compound  space group  method  density ρ [g cm⁻³]  ΔE vs. competing phases [meV/atom]  cohesive energy [eV per atom]  DOS at EF [per eV per atom]
Zr3SnC  No. 221  DFT-r2SCAN  7.07  174  6.19  0.72